Formula  Space group  System  Theory  Result
monoclinic InGa3PNAs2  Pm  2 + 2 superlattice  PET-OMat-S (machine-learned potential)  bulk modulus K 70 GPa
Li4Ag  I4/m  -  MS-PBEl  atomic volume 17.4 Å^3/atom